Computed values

r2SCAN+rVV10 predicts that gadolinium oxynitrate (Aem2, #39) has an electron band mass of 4.10 m_0.

r2SCAN+rVV10 predicts that YSbSe$_3$ (R$\bar{3}$, #148) has an energy separation between the two highest valence bands of 0.82 eV.

r2SCAN meta-GGA gives AlGaCa$_3$ (Cmcm, #63) a C$_{abs}$/V of a small sphere in water (400–700 nm) of 31 μm²/μm³ and a C$_{abs}$/V of a small sphere in water (700–1350 nm) of 6.5 μm²/μm³.

r2SCAN+U gives NiAg$_2$F$_8$ (P2$_1$/c, #14) a b-axis hole mass m$_h$,b of 2.9 m_0, a hole effective mass m$_h$* at 11° from [100] of 6.9 m_0 and a m$_h$* (11° from c*) of 31 m_0.

r2SCAN+U+rVV10 predicts that MgNi(OH)2Cl2 (P3m1) has an E_above_hull of 40 meV/atom and a D$_{calc}$ of 3.17 g cm⁻³.

r2SCAN meta-GGA predicts that VIrCaO$_6$ (C2/c, #15) has a first-neighbor distance r(V–O) of 1.80 Å, a first-neighbor distance r(Ir–O) of 1.89 Å and a first-neighbor distance r(Ca–O) of 2.35 Å.

HSE06 hybrid DFT predicts that Fe$_2$Ca$_3$N$_4$ (Imm2, #44) has a calculated E$_g$^dir of 2.13 eV.

r2SCAN+rVV10 gives C$_6$H$_{15}$BrN$_2$O$_4$ (P2$_1$, #4) a shear modulus of elasticity of 4.8 GPa, an E-modulus of 13.1 GPa, a negative ratio of transverse to axial strain of 0.35, a D$_{calc}$ of 1.65 g cm⁻³, a modulus of hydrostatic compression of 13.5 GPa and an A^U of 2.2.

r2SCAN+rVV10 gives C7H4AgBrO3 (P21/c) an electron band mass of 4.70 m_0.

HSE06 hybrid DFT predicts that In$_4$Ba$_3$O$_9$ (R32, #155) has a calculated E$_g$^dir of 3.08 eV and a calculated E$_g$ (with SOC) of 3.08 eV.

r2SCAN + spin-orbit coupling predicts that Mg3MnH7 (P63/mmc) has a valence-band spin-splitting energy of 0.00 meV, a valence-band spin-splitting strength α$_v$ of 0.00 eV Å, a magnitude of the conduction-band spin splitting of 0.00 meV and a conduction-band spin-splitting coefficient α of 0.00 eV Å.

r2SCAN meta-GGA predicts that Ni$_2$LaCa$_2$ (C2/c, #15) has a number of interstitial electrons per formula unit of 0.30.

r2SCAN meta-GGA predicts that Ni$_2$Y$_3$La$_2$ (C2/m, #12) has a mean Bader atomic volume of lanthanum of 31.4 Å3, a mean Bader atomic volume of yttrium of 22.9 Å3 and a mean Bader atomic volume of nickel of 29.5 Å3.

r2SCAN meta-GGA gives ZnPdYSi$_2$ (I$\bar{4}$m2, #119) a volume of 16.8 Å3/atom.

r2SCAN meta-GGA gives Y3(BO3)S3 (P-1) a shear modulus of elasticity of 50.3 GPa, an E-modulus of 130 GPa, a negative ratio of transverse to axial strain of 0.29, a D$_{calc}$ of 4.27 g cm⁻³, a modulus of hydrostatic compression of 101 GPa and an A^U of 0.17.

r2SCAN+rVV10 predicts that C5H9LuN2O8 (C2221) has a bulk/shear modulus ratio of 3.07, a longitudinal sound velocity of 5.12 km/s, a shear wave velocity of 2.44 km/s, a Debye-averaged speed of sound of 2.74 km/s, a Debye characteristic temperature of 380 K and a κ$_{min}$ of 1.2 W m⁻¹ K⁻¹.

r2SCAN meta-GGA gives Ta2NiZn3 (P63/mmc) an imaginary part of the dielectric constant due to interband transitions at 0.5 eV of 79, an imaginary part of the dielectric constant due to interband transitions at 0.75 eV of 61, an imaginary part of the dielectric constant due to interband transitions at 1 eV of 51, an imaginary part of the dielectric constant due to interband transitions at 1.25 eV of 36, an imaginary part of the dielectric constant due to interband transitions at 1.5 eV of 26 and an imaginary part of the dielectric constant due to interband transitions at 2 eV of 18.

r2SCAN meta-GGA gives Ga$_2$BeLa$_2$O$_7$ (P$\bar{4}$2$_1$m, #113) a lanthanum 5d occupation number per atom of 1.1, a La 5d-band center vs. VBM (occupied states) of -2.23 eV, a lanthanum 4f occupation number per atom of 0.2, a La 4f-band center vs. VBM (occupied states) of -1.45 eV, a gallium 4s occupation number per atom of 0.5 and a Ga 4s-band center vs. VBM (occupied states) of -5.05 eV.

r2SCAN meta-GGA predicts that MoW$_5$V$_6$ (Immm, #71) has a real dielectric function ε$_1$(633 nm) of 1.4 and an imaginary part of the relative permittivity at 633 nm of 26.

r2SCAN meta-GGA gives Ca2EuTaO6 (Pc) a volume of 13.2 Å3/atom.

r2SCAN meta-GGA gives CrTiGe (P$\bar{6}$2m, #189) a local magnetic moment on Ti of -0.71 μ_B and a local magnetic moment on Cr of 2.46 μ_B.

r2SCAN meta-GGA predicts that GaCuMn (P$\bar{6}$2m, #189) has an EFG V$_{zz}$ (Mn) of -2.21 ×10²¹ V/m², a η$_Q$(Mn) of 0.28, a magnitude of C$_Q$(Mn) of 17.7 MHz, a highest nuclear quadrupole resonance frequency of manganese of 5.22 MHz, an EFG V$_{zz}$ (Ga) of 6.07 ×10²¹ V/m² and a η$_Q$(Ga) of 0.07.

r2SCAN+rVV10 gives TlV3O6(SeO3)2 (P63) an E$_f$ of -1.86 eV atom⁻¹.

r2SCAN meta-GGA predicts that ThRuH6 (R-3m) has an electron effective mass in the ab plane of 0.82 m_0 and an electron effective mass along [001] of 0.80 m_0.